First-principles data

Crystal, Symmetry, Case, Functional, Result, experiment
Cs2Ag2ZrS3Se, P1, -, PBEsol, θD^el 190.7 K, -
YZrIn, I4mm, -, PBEsol+SOC, calculated bandgap 0.00 eV, -
KCaBr3, Cmcm, "-2.25% biaxial strain in the (001) plane, other dimensions held", HSE06, average distance from each atom to its closest neighbor 2.956 Å; minimum first-shell coordination distance d_min of Ca 2.871 Å; maximum distance from Ca to its first-shell neighbors 2.896 Å, -
Ca2SbBr, P4/mmm, -, AM05, compression modulus 36 GPa, -
BeAg2SnTe4, I-42m, -, r2SCAN, density ρ 5.841 g/cm^3; average distance from each atom to its closest neighbor 2.598 Å; unit cell dimension a 6.087 Å; lattice constant c 13.10 Å; average distance d_avg from Ag to the 4 nearest atoms 2.770 Å, -
cristobalite-type germanium oxide, P4_12_12, "biaxially strained by -1.5% in the (100) plane, cell otherwise fixed", HSE06+BSE, ground-state direct-exciton binding energy 0.862 eV; refractive index at 589 nm including excitonic effects 1.800, "unstrained GeO2 (phase not stated): refractive index 2.016 (at 589 nm, cation coordination 6, mean if anisotropic)"
MgAuCu2, I4/mmm, -, LDA, volume per atom 13.7 Å³ per atom, -
GeSSe, I2_12_12_1, -, HSE06, calculated smallest valence-to-conduction band gap at the same k-point 3.026 eV, -